DFT results

Compound  Case  Method  Remark  Result
ZrCp(NMe2)3 adsorbed on fluorinated β-Ga2O3(010), with 2.9 terminal F and 8.7 bridging F per nm²  molecular adsorption, coverage 0.73 nm⁻²  rev-vdW-DF2//r2SCAN+rVV10  not checked against measurements; the surface is metastable, as it has a lower form; a bond of the surface opens  energy of adsorption, negative when adsorption is favorable -2.86 eV
Ru(CH3)Cp(CO)2 adsorbed on Ru(0001) precovered with 6.3 CH3 per nm²  supercell area of 1.59 nm²  optB88-vdW//rev-vdW-DF2  the same calculation in rev-vdW-DF2 missed its lab check on clean surfaces; the layer rearranges into a higher form than its reference, and a lower one may exist; the search may have missed a lower arrangement of the layer  Ead (negative = bound) -1.38 eV
H2/GaAs(110), clean surface  molecular adsorption, coverage 0.74 nm⁻²  rev-vdW-DF2//r2SCAN+rVV10  the same calculation in r2SCAN+rVV10 missed its lab check  energy of adsorption, negative when adsorption is favorable -0.06 eV
aniline adsorbed on Pt(111), with a quarter layer of O in fcc hollows (2×2)  molecular adsorption, coverage 0.94 nm⁻²  r2SCAN+rVV10  not checked against measurements; a bond of the surface opens  energy of adsorption, negative when adsorption is favorable -2.03 eV
RuO4 adsorbed on fluorinated rutile TiO2(110), with 5.2 terminal F and 5.2 bridging F per nm²  coverage 0.87 per nm², intact  RPBE-D3//r2SCAN+rVV10  not checked against measurements; depends on the slab's thickness; the surface is metastable, as it has a lower form  energy of adsorption, negative when adsorption is favorable -0.34 eV
OH/GaP(110), clean surface  molecular adsorption, coverage 0.80 nm⁻²  rev-vdW-DF2//r2SCAN+rVV10  the same calculation in r2SCAN+rVV10 missed its lab check  energy of adsorption, negative when adsorption is favorable -2.59 eV
EtCp-covered Ir(111) surface (1.9 ligands/nm²) with one I adatom added  supercell area of 1.61 nm²  optB88-vdW//rev-vdW-DF2  the same calculation in rev-vdW-DF2 missed its lab check on clean surfaces  Ead (negative = bound) -2.81 eV
Zr(NMe2)4 adsorbed on Ge(100)-(2×1), with one OH and one H on each dimer, and every OH on the same side of the row  molecular adsorption, coverage 0.78 nm⁻²  RPBE-D3//r2SCAN+rVV10  not checked against measurements; at best metastable, as a reacted form is lower in r2SCAN+rVV10  energy of adsorption, negative when adsorption is favorable -1.14 eV
SiH2I2 adsorbed on Ni-terminated δ-Ni2Si(100) (axes b < a < c) precovered with 5.7 I per nm²  supercell area of 1.05 nm²  optB88-vdW//rev-vdW-DF2  the same calculation in rev-vdW-DF2 missed its lab check on clean surfaces; an adsorbed state may be short-lived  Ead (negative = bound) -1.06 eV
CF4 adsorbed on the hydroxylated bixbyite In2O3 (111) surface (3.4 bridging OH nm⁻²)  molecular adsorption, coverage 0.56 nm⁻²  HSE06-D3//r2SCAN+rVV10  not checked against measurements  energy of adsorption, negative when adsorption is favorable -0.23 eV
Cu(Me-amd) adsorbed on Al-terminated θ-CuAl2(001) precovered with 16.4 H per nm²  1.46 nm² cell, Me-amd: N,N'-dimethylacetamidinate  RPBE//rev-vdW-DF2  the same calculation in rev-vdW-DF2 missed its lab check on clean surfaces; the surface itself rearranges; the layer rearranges into a higher form than its reference, and a lower one may exist; an adsorbed state may be short-lived; it may split as it lands; the search may have missed a lower arrangement of the layer; may include a further rebuilding of the surface  Ead (negative = bound) -2.58 eV; change in adsorbate binding energy from the clean surface (positive = weakened, negative = strengthened) 0.83 eV
WCl5 adsorbed on bare In0.5Ga0.5As(110)  coverage 0.69 per nm², intact  RPBE-D3//r2SCAN+rVV10  the same calculation in r2SCAN+rVV10 missed its lab check; the gap nearly closes, so it's sensitive to the cell and method; the alloy is an ordered stand-in  energy of adsorption, negative when adsorption is favorable -1.73 eV
Si2H6 on Ru/Si-terminated RuSi(110) (CsCl type) with 7.2 Cl/nm² precoverage  supercell area of 0.97 nm²  optB88-vdW//rev-vdW-DF2  the same calculation in rev-vdW-DF2 missed its lab check on clean surfaces; the surface itself rearranges; the layer rearranges into a higher form than its reference, and a lower one may exist  Ead (negative = bound) -1.69 eV
chd adsorbed on Rh(111) precovered with 1.9 (Cp) per nm²  1.57 nm² cell, chd: 1,3-cyclohexadiene  r2SCAN+rVV10//rev-vdW-DF2  the same calculation in rev-vdW-DF2 missed its lab check on clean surfaces; the slab's lower magnetic state isn't used  Ead (negative = bound) -2.55 eV
ZrCp(NMe2)3 adsorbed on hydroxylated monoclinic HfO2(001), with 7.6 bridging OH per nm²  molecular adsorption, coverage 0.95 nm⁻²  rev-vdW-DF2//r2SCAN+rVV10  not checked against measurements; at best metastable, as a reacted form is lower in r2SCAN+rVV10  energy of adsorption, negative when adsorption is favorable -0.98 eV
O2/ZrN(100), clean surface  molecular adsorption, coverage 0.73 nm⁻²  rev-vdW-DF2  the same calculation in r2SCAN+rVV10 missed its lab check  energy of adsorption, negative when adsorption is favorable -3.84 eV
SF6 adsorbed on Si(111)-(1×1)-Cl with monolayer Cl termination of the top Si atoms  molecular adsorption, coverage 0.87 nm⁻²  r2SCAN+rVV10 in VASP  not checked against measurements  energy of adsorption, negative when adsorption is favorable -0.19 eV
CoCp(CO)2 adsorbed on Co/Si-terminated CoSi(100) precovered with 2.6 N(CH3)2 per nm²  supercell area of 1.56 nm²  r2SCAN+rVV10//rev-vdW-DF2  the same calculation in rev-vdW-DF2 missed its lab check on clean surfaces; the energy of spin polarization is rev-vdW-DF2's; an adsorbed state may be short-lived; the slab's lower magnetic state isn't used  Ead (negative = bound) -2.13 eV; change in adsorbate binding energy from the clean surface (positive = weakened, negative = strengthened) 0.37 eV
SiMe3Cl adsorbed on fluorinated α-Al2O3(0001), with 5.1 terminal F and 5.1 bridging F per nm²  molecular adsorption, coverage 0.73 nm⁻²  ωB97M-V//r2SCAN+rVV10  not checked against measurements  energy of adsorption, negative when adsorption is favorable -0.87 eV
MoO2I2 on H-precovered Mo(321) (10.8 H/nm²)  supercell area of 1.11 nm²  rev-vdW-DF2  this method missed its lab check on clean surfaces; the layer rearranges into a higher form than its reference, and a lower one may exist; it may split as it lands  Ead (negative = bound) -5.30 eV; change in adsorbate binding energy from the clean surface (positive = weakened, negative = strengthened) 1.76 eV
SiH2I2/GaN(10-10), clean surface  molecular adsorption, coverage 1.01 nm⁻²  HSE06-D3//r2SCAN+rVV10  not checked against measurements; at best metastable, as a reacted form is lower in r2SCAN+rVV10  energy of adsorption, negative when adsorption is favorable -1.32 eV
Si2Cl6 adsorbed on Si-terminated IrSi(011) (axes b < a < c) precovered with 7.6 Si per nm²  1.57 nm² cell  optB88-vdW//rev-vdW-DF2  the same calculation in rev-vdW-DF2 missed its lab check on clean surfaces  Ead (negative = bound) -0.72 eV; change in adsorbate binding energy from the clean surface (positive = weakened, negative = strengthened) 0.00 eV
SiH2(NEt2)2 adsorbed on bare Ta(110)  molecular adsorption, coverage 0.81 nm⁻²  vdW-DF2  the same calculation in r2SCAN+rVV10 missed its lab check; at best metastable, as a reacted form is lower in r2SCAN+rVV10  energy of adsorption, negative when adsorption is favorable -1.62 eV
EtOH adsorbed on hydroxylated monoclinic ZrO2(-111), with 2.3 terminal OH, 2.3 bridging OH and 2.3 H2O per nm²  molecular adsorption, coverage 0.75 nm⁻²  ωB97M-V//r2SCAN+rVV10  not checked against measurements  energy of adsorption, negative when adsorption is favorable -1.24 eV